First-principles data

orthorhombic ZrTiPb2 (Pmma) by LAK → calculated band gap 0.00 eV
trigonal MgCdZn2O4 (P3m1), P3m1 chemical order, 30% hetero-pairs by DFT-LDA → total energy minus that of the P3m1 configuration in which 20% of pairs are unlike -4.293 meV atom⁻¹
monoclinic ZrVSi4 (P2) by MACE-MPA-0 (machine-learned potential) → formation energy from the elements -0.43 eV per atom
rhombohedral Cd5Hg3S7Se (R3m), +1.5% [0001] uniaxial strain by DFT (PBE) → cell parameter a 4.218 angstrom, c 84.30 angstrom, density 5.627 g/cm3, average nearest-neighbor distance ⟨dNN⟩ 2.593 angstrom, shortest S–neighbor distance in the first coordination shell 2.583 angstrom, longest S–X distance (X = first-shell neighbor) 2.610 angstrom
monoclinic PtPd2Ni5Si8 (Pm), -1.5% equibiaxial strain in (100) by DFT (PBEsol) → cell parameter a 5.383 angstrom, lattice parameter b 3.339 angstrom, c 11.32 angstrom, density 7.557 g/cm3, average nearest-neighbor distance ⟨dNN⟩ 2.303 angstrom, shortest Pt–neighbor distance in the first coordination shell 2.382 angstrom
monoclinic ZrGe3O8 (Pm) by MACE-MPA-0 (machine-learned potential) → formation energy from the elements -2.11 eV per atom
SrBi2Ta2O9 (I4/mmm) by DFT (r2SCAN) (remark: doubtful: the result may have an error that comes from the set-up or the analysis) → CBM effective mass 0.47 m_e
Hf2TiS3Se3, 2D form, under an in-plane biaxial strain of +1% by PET-OMat-S+D3(BJ) (machine-learned potential) → minimum optical phonon frequency ω_min at the Γ point (imaginary modes negative) 52.86 cm^-1
Ba2SnTiO6 (P4/mmm), +0.5% biaxial strain in the (110) plane by PET-OMat-S (machine-learned potential) → E(ε) − E(0) 0.665 meV atom⁻¹, mean biaxial stress (tension positive) 1.516 GPa
FeCoPdMn (Pmmm) by SevenNet-0 (machine-learned potential) (remark: doubtful: it relaxed to a cell whose proportions differ from the given one's by over 8%) → arithmetic mean of the Voigt and Reuss shear moduli 67.84 GPa, VRH Young's modulus 182.0 GPa, Poisson's ratio (Voigt–Reuss–Hill average) 0.341, polycrystalline longitudinal sound velocity 5.481 km/s, transverse elastic wave velocity in the polycrystal 2.690 km/s, θD^el 390.4 K
tetragonal Fe3Co2 (I4/mmm) by revPBE → average DOS within approximately ±0.2 eV of the Fermi level 0.641 states/eV per atom, spin polarization ratio near the Fermi energy -54.02 %, highest spin magnetic moment among all atomic sites 2.770 Bohr magnetons
trigonal SnSi2 (P3m1), cell parameters taken from GeSi2 by rev-vdW-DF2 → average DOS within approximately ±0.4 eV of the Fermi level 0.088 states/eV per atom
rhombohedral Mg2SnSiO6 (R3), cell parameters taken from Mg2GeSiO6 by rigid-ion Morse (force field) → minimum optical phonon frequency ω_min at the Γ point (imaginary modes negative) 213.3 cm^-1
orthorhombic Al4PAs3 (Amm2), -1.6% equibiaxial strain in (001) by DFT (PBEsol) → cell parameter a 3.921 angstrom, lattice parameter b 7.838 angstrom, c 11.43 angstrom, density 3.437 g/cm3, average nearest-neighbor distance ⟨dNN⟩ 2.407 angstrom, shortest Al–neighbor distance in the first coordination shell 2.381 angstrom
tetragonal Ca2HfZrO6 (P4/mmm) by revTPSS → CBM effective mass 0.50 m_e
monoclinic Ni2Cu3 (C2/m) by DFT (r2SCAN) (remark: doubtful) → average DOS within approximately ±0.2 eV of the Fermi level 0.708 states/eV per atom